Computed values

SrHfF6 (R-3m), on the lattice of SrTiF6 by PBEsol → lowest zone-center optical phonon frequency (negative if imaginary) -102.6 1/cm, relative permittivity εr (electronic contribution, averaged over directions) 2.526, long-wavelength refractive index n∞ averaged over polarisation directions 1.589, birefringence (ne − no) 0.031
Cu2HgBrCl2I (P1), +0.8% biaxial strain in the (001) plane by HSE06 → computed band gap 1.8 eV